TaNb2MoCo8 (space group P-4m2) was studied in MACE-MPA-0 (machine-learned potential), where its minimum optical phonon frequency ω$_{min}$ at the Γ point (imaginary modes negative) equals 59.42 cm⁻¹.
Within r2SCAN+D3(BJ), protactinium(V) oxybromide (PaOBr$_{3}$) (space group C2/m, No. 12) is found to have a shortest Pa–neighbor distance in the first coordination shell of 2.182 Å and a maximum distance from Pa to its first-shell neighbors of 2.325 Å.